BiSbAsPO10 in P1 | PBE | mean distance from P to its 4 nearest neighbours: 1.567 Å
Al6Sb2PAs3 in Cm | PBE | mean distance from P to its 4 nearest neighbours: 2.404 Å | mean distance from Sb to its 4 nearest neighbours: 2.645 Å
AsCd₂PTe₆ in #8 | PBE+D3(BJ) | mean distance from P to its 4 nearest neighbours: 2.443 Å | mean distance from As to its 4 nearest neighbours: 2.532 Å
Cd2Sn2AsP3 in C2 | r²SCAN | mean distance from P to its 4 nearest neighbours: 2.554 Å | mean distance from As to its 4 nearest neighbours: 2.631 Å
PdP2 in C2/c | LDA | mean distance from P to its 4 nearest neighbours: 2.260 Å
AlAsGaP in #24 | PBE | mean distance from P to its 4 nearest neighbours: 2.393 Å
Al₅As₅InP in #8 | PBEsol | mean distance from P to its 4 nearest neighbours: 2.415 Å | mean distance from As to its 4 nearest neighbours: 2.485 Å
AlAsGa₃In₂P₅ in #1 | PBE | mean distance from P to its 4 nearest neighbours: 2.457 Å
AlGa₃In₂P₆ in #8 | PBEsol | mean distance from P to its 4 nearest neighbours: 2.421 Å
Ga₃In₃P₅Sb in #6 | PBE | mean distance from P to its 4 nearest neighbours: 2.508 Å
Ga₃InP₂Sb₂ in #8 | PBEsol | mean distance from P to its 4 nearest neighbours: 2.455 Å
As₂Ga₇P₂Sb₃ in #1 | PBE | mean distance from P to its 4 nearest neighbours: 2.420 Å